Task: estimate the PBE0-D3(BJ)//ωB97X-D3(BJ) result for the gas-phase electron-impact dissociative ionization BCl + e⁻ → B⁺ + Cl + 2e⁻ (remark: not checked against measurements).
Answer: thermochemical threshold at 0 K 13.89 eV